Computed values

We ran r2SCAN on β-InSe (P6_3/mmc) and found that its band edge's slope at 300 K (conduction edge at a fixed lattice) is -0.26 meV/K, its band edge's zero point shift (conduction edge at a fixed lattice) is -25 meV and its band edge's shift at 300 K (conduction edge at a fixed lattice) is -90 meV. We ran HSE06 with spin–orbit coupling on conduction-band electrons in InS (I4/mmm) and found that its Seebeck coefficient at 900 K (doping 1e+18 per cm³) is -142 μV/K, its Seebeck coefficient at 900 K (doping 1e+19 per cm³) is -387 μV/K, its Seebeck coefficient at 900 K (doping 1e+20 per cm³) is -228 μV/K and its Seebeck coefficient at 900 K (doping 1e+21 per cm³) is -75 μV/K.